Computed values

r2SCAN run on higher manganese silicide Mn4Si7, Cl at an interstitial site (Cl_i) finished: V(host + one Cl atom) − V(host) = 25.2 Å^3, ΔM_tot of the cell on adding one Cl atom = 1 μ_B
r2SCAN run on tetragonal ZrMoN [P4/nmm], Cl at an interstitial site (Cl_i) (remark: with one N atom pushed out of its site) finished: V(host + one Cl atom) − V(host) = 16.2 Å^3